First-principles data

| crystal | space group | system | theory | calculated smallest direct gap [eV] |
|---|---|---|---|---|
| C4Cl3CoO4Pb | R3 | on the lattice of C4Cl3CoO4Sn | M11 | 8.517 |